Computed values

1. BiPt6Sc12 (Im-3): DFT (r2SCAN) electrons outside the atoms per formula unit 0.11